rev-vdW-DF2 run on H/Si(111) (1 ML, on-top sites), ordered monolayer of the alkyne C20H38 (Si-H* + R-C≡CH → Si-CH=CHR*, R = octadecyl), 3.13 molecules per nm², 2 per cell (remark: this kind of calculation missed its lab check; such changes were mostly too negative) finished: vacuum level shift ΔE_vac on coating, excluding band bending = -0.87 eV
LAK with a full core hole on r2SCAN geometries run on amorphous In-Ga oxide (In:Ga = 3:1), random O atom, defect-free (remark: such values missed their lab check; a learned potential made the glass) finished: photon energy at which the O K-edge absorption cross-section rises to 0.25 Mb (mean of 32 sites, 1 eV broadening, calibrated on the experimental ZnO peak) = 531.85 eV, oxygen K-edge X-ray absorption threshold, lowest of 32 sites, taken where the cross section reaches 0.25 Mb with 1 eV broadening and calibration against the measured peak of ZnO = 531.10 eV, O K-edge XAS leading-edge position at a cross section of 0.25 Mb, maximum over 32 absorbing sites, with 1 eV broadening and energies calibrated to the measured ZnO peak = 532.61 eV, variability (1 SD) of the O K-edge absorption threshold across 32 sites = 0.40 eV, photon energy at which the O K-edge cross-section first reaches 0.25 Mb, averaged over the 8 sites bonded to 2 In and 1 Ga (1 eV broadening, calibrated to the measured ZnO peak) = 531.74 eV, O K-edge onset for O bonded to 3 In (σ = 0.25 Mb, 1 eV broadening, calibrated to expt. ZnO peak, avg. of 6 sites) = 531.42 eV
rev-vdW-DF2 run on bare m-ZrO2(-111) surface, ordered monolayer of the sulfonic acid C8H18O3S (R-SO3H → RSO3* + H*, R = octyl, H* on a surface anion), 4.51 molecules per nm², 2 per cell (remark: this kind of calculation missed its lab check; such tilts were far too large) finished: average angle between the molecular tails and the surface normal = 36.5 degrees
HSE06 run on anatase titanium dioxide (I41/amd), diffusion of interstitial Cu, path: the lowest for long-range travel, charge +2 (remark: the supercell may bias an open shell's anisotropy; not checked against measurements) finished: strain derivative of the migration barrier for biaxial strain in the (001) plane (tensile positive) = 27 meV/%, (∂E_m/∂ε)_min over orientations, uniaxial stress along [100], tension positive = -62 meV/%, max. dE_m/dε over orientations (uniaxial stress ∥ [100], tensile ε > 0) = 83 meV/%